Formula; System; Method; Remark; IAO partial charge on Si in the ground state [e]
SiO2 on (001)-oriented Si; "Si atom (bonded to 1 H at 1.60 Å and 3 Si at 2.33 to 2.36 Å; bonded to the added H; 2.6 Å into the Si from the interface) at P on Si's site with added H (charge +2; 2.7 Å into the Si from the interface) in a stack"; HSE; one small model of the interface; 0.14